Computed values

At the HSE06 on r2SCAN geometries level, an added yttrium atom in amorphous silicon oxycarbide with 9% C and no H (averaged over cells with only the lowest-energy site of each counted) (remark: not checked against measurements; the glass is a bond-switching model) shows a (0/+1) defect level above the top of the valence band of 4.36 eV.

According to r2SCAN+rVV10 with spin–orbit coupling, Fe on Hf's site in free-standing monolayer 1T-HfSe2 (remark: a shallow level, mostly set by the cell's size; depends on the cell's size; such values missed their lab check) has an acceptor ionization energy (-1/0) of 0.19 eV, a (-1/0) defect level below the bottom of the conduction band of 0.60 eV and a charge-state transition energy E(0/-1) on the absolute vacuum scale of -5.53 eV.

According to DD-RSH-CAM, Ir_Ge in rutile GeO₂ (P4₂/mnm) (remark: spin-orbit coupling matters here, and is left out; less sure for a partly filled d or f shell; a charge may not be stable; the host's gap may be too wide) has a (+2/+3) defect level above the top of the valence band of 0.24 eV, a (+2/+3) defect level below the bottom of the conduction band of 4.96 eV, a (+1/+2) defect level above the top of the valence band of 0.41 eV and a (+1/+2) defect level below the bottom of the conduction band of 4.78 eV.

According to dielectric-dependent range-separated hybrid r2SCAN, F_Se in a puckered SnSe single layer without substrate (remark: the defect holds the carrier little better than the perfect sheet does; an unsure charge correction; a charge is only barely stable; such values missed their lab check) has a (-2/-1) defect level above the top of the valence band of 1.91 eV, a (-2/-1) defect level below the bottom of the conduction band of 0.28 eV and a charge-state transition energy E(-1/-2) on the absolute vacuum scale of -3.17 eV.

At the HSE06 level, Mnᵢ in γ-InSe (R3m) (remark: a lower state may be missing; less sure for a partly filled d or f shell; this method missed its lab check) shows a (0/+2) defect level above the top of the valence band of 1.09 eV and a (0/+2) defect level below the bottom of the conduction band of 0.06 eV.

At the HSE06 level, Rh on B's site in zinc-blende BP (F-43m) (remark: less sure for a partly filled d or f shell; not converged with the cell's size) shows a (0/+1) defect level above the top of the valence band of 0.81 eV, a donor ionization energy (0/+1) of 1.15 eV, an acceptor ionization energy (-1/0) of 1.78 eV and a (-1/0) defect level below the bottom of the conduction band of 0.18 eV.

At the DD-RSH-CAM level, Gd_Mo in 2H-MoSe₂ (remark: the carriers may be the host's own; this method missed its lab check; 4f levels left out) shows an acceptor ionization energy (-1/0) of 0.30 eV, a (-1/0) defect level below the bottom of the conduction band of 1.09 eV, a (-2/-1) defect level above the top of the valence band of 0.73 eV and a (-2/-1) defect level below the bottom of the conduction band of 0.65 eV.

At the G0W0 from r2SCAN + r2SCAN relaxation energies level, Nb_Pb in rhombohedral ordered PbZr₀.₅Ti₀.₅O₃ (R3m) (at the 3a Wyckoff position with 9 O nearest neighbours, average distance 2.77 Å) (remark: a lower state may be missing; less sure for a partly filled d or f shell; the host's gap is unsure; not converged with the cell's size; not checked against measurements) shows a (+2/+3) defect level above the top of the valence band of 2.81 eV.

According to r2SCAN, As_O in corundum (Al₂O₃) (total magnetization (μB): 0 for q = +1, 1 for q = 0) (remark: this method missed its lab check) has a (0/+1) defect level above the top of the valence band of 2.91 eV and a donor ionization energy (0/+1) of 4.24 eV.

According to DD-RSH-CAM, Asᵢ in tetragonal ordered Ga₀.₅Al₀.₅Sb (P-4m2) (ordered alloy) (remark: a lower state may be missing; spin-orbit coupling matters here, and is left out; this method missed its lab check) has a (-1/+1) defect level above the top of the valence band of 0.51 eV and a (-1/+1) defect level below the bottom of the conduction band of 0.65 eV.

At the G0W0 from r2SCAN + r2SCAN relaxation energies level, Cd_C in orthorhombic Si₂CN₄ (Aea2) (remark: an unsure finite-size correction; the host's gap may be too narrow; not converged with the cell's size; not checked against measurements) shows a (+2/+3) defect level above the top of the valence band of 1.35 eV.

At the r2SCAN with HSE06 band edges level, copper at the cerium position in cubic CeO2 (remark: less sure for a partly filled d or f shell; r2SCAN misplaces the host's 4f levels; a lower state may be missing; the host's gap may be too narrow; this method missed its lab check) shows a (-2/-1) defect level above the top of the valence band of 1.99 eV, a (-2/-1) defect level below the bottom of the conduction band of 1.63 eV, a (-3/-2) defect level above the top of the valence band of 3.00 eV and a (-3/-2) defect level below the bottom of the conduction band of 0.63 eV.